Calculated properties

compound  space group  functional  average volume per atom [Å³ per atom]
ScZrB4  P6/mmm, hexagonal  BEEF-vdW  10.1
Zr2HfSTe5  Cm, monoclinic  r²SCAN+D3(BJ)  29.8